Computed values

crystal  symmetry  system  theory  theoretical bandgap [eV]
HfTa₃V₄  P4/mmm  -  SG4  0.00
Sr2HfSnO6  Fm-3m  at 10 GPa  DD-r2SCANH  7.53